Simulation summary

At the r²SCAN+rVV10 level, SiMe3Cl adsorbed on Si(100)-(2×1), with one Cl on each dimer atom (coverage 0.85 per nm², intact) shows a shortest intermolecular-type (nonbonded) Cl···Cl distance, adsorbed species to surface of 3.56 angstrom.
At the r²SCAN+rVV10 level, HfCl<sub>4</sub>-adsorbed slab of hydroxylated tetragonal SrTiO<sub>3</sub>(001), SrO-ended, with 3.3/nm² OH bridging pairs of Sr and 3.3/nm² lattice OH (undissociated, 0.83 molecules/nm²) (remark: the real surface's reconstruction is left out; the surface is metastable, as it has a lower form; a bond of the surface opens) shows a minimum Cl-Sr distance between adsorbate Cl and surface Sr of 2.93 angstrom, a minimum Hf-O distance between adsorbate Hf and surface O of 2.03 angstrom and a maximum change in Hf–Cl bond length upon adsorption of 0.192 angstrom.
According to rev-vdW-DF2 + harmonic transition-state theory, H diffusing outward at the Rh(100) surface (1.7 H/nm², subsurface (≤ 2.15 Å deep) → surface, most stable site of each, w/o tunneling) has a rate constant at 200 °C expressed as log₁₀(k/s⁻¹) of 9.1, a rate constant at 300 °C expressed as log₁₀(k/s⁻¹) of 9.8 and a rate constant at 400 °C expressed as log₁₀(k/s⁻¹) of 10.2.
At the DFT-PBEsol level, Si-doped polar orthorhombic (Pca2_1) ZrO<sub>2</sub> with Si on 6.25% of cation sites, the dopants filling adjacent cation planes normal to the polar phase's c axis in turn (at zero stress, Zr<sub>30</sub>Si<sub>2</sub>O<sub>64</sub> supercell without domain walls, tensor axes: 1 long axis, 3 along P (P = 0 in fluorite)) (remark: not checked against measurements) shows a C<sub>44</sub> of 69 GPa, a C<sub>55</sub> of 49 GPa and a C<sub>66</sub> of 94 GPa.
According to HSE06 on r²SCAN geometries, an In atom (neighbours O at 2.09, 2.15, 2.15, 2.16 and 2.24 Å; nearest metal Zn at 2.99 Å; 5.34 Å from the defect) at an O vacancy (charge +1; the missing O was bonded to 3 In and 1 Zn; nearest metals Zn at 1.8 Å, In at 2.3 Å, In at 2.5 Å, In at 2.8 Å and In at 2.9 Å) in amorphous In-Ga-Zn oxide (In:Ga:Zn = 5:1:6) (remark: a learned potential made the glass; it may ionize in a larger cell; this form is never the stable one in HSE06) has a s-like net spin within the atom's PAW radius of 0.004 electrons, a p component of the local spin magnetization in the PAW sphere of 0.002 electrons and a d contribution to the atomic spin moment inside the PAW sphere of 0.001 electrons.
According to DFT-r2SCAN, a nitrogen–hydrogen defect pair (N<sub>O</sub>–H<sub>i</sub>) in baddeleyite-type HfO<sub>2</sub> (O sublattice position coordinated by 3 Hf atoms, mean separation 2.08 Å, total spin magnetization 0 μB (charge state +2), 1 μB (charge state +1)) (remark: one charge is never the lowest (negative U); from an extrapolated curve; such values missed their lab check) has a ΔE<sub>rel</sub> at q = +2, initial geometry q = +1 of 2.48 eV and a ΔE<sub>rel</sub> at q = +1, initial geometry q = +2 of 3.76 eV.
At the RPBE//rev-vdW-DF2 level, SiH3 adsorbed on Co/Si-terminated CoSi2(110) (remark: the same calculation in rev-vdW-DF2 missed its lab check) shows a formation energy relative to SiH<sub>4</sub>(g) and H<sub>2</sub>(g) of -0.58 eV.
According to DFT-HSE06, orthorhombic Ni<sub>2</sub>SnP in Pnma, no. 62 (crystal structure from r²SCAN, cell edges b, c, a in order of increasing length) has a (ρ₀λ)_a, constant mean free path of 19.6 ×10⁻¹⁶ Ω m², a b-axis ρ₀λ figure of merit in the constant-mean-free-path approximation of 9.64 ×10⁻¹⁶ Ω m², a c-axis ρ₀λ figure of merit in the constant-mean-free-path approximation of 24.3 ×10⁻¹⁶ Ω m² and a ρλ product (constant mean free path, from the direction-averaged conductivity) of 15.3 ×10⁻¹⁶ Ω m².